gaseous CrO2, name: chromium dioxide
functional: ωB97X-D3(BJ)
Hirshfeld charge on the Cr atom: 0.87 e
Hirshfeld charge on each O atom: -0.43 e
Hirshfeld spin population on the Cr atom: 2.13
Hirshfeld spin population on each O atom: -0.07

gaseous Cr(CO)6, name: hexacarbonylchromium
functional: ωB97X-D3(BJ)
Hirshfeld charge on the Cr atom: 0.20 e
Hirshfeld charge on each carbonyl ligand: -0.03 e